DFT results

Sn4SSeTe2 (space group P2/m), +3% biaxial strain in the (001) plane
functional: PET-OMAD-S (machine-learned potential)
V/N: 28.4 A^3/atom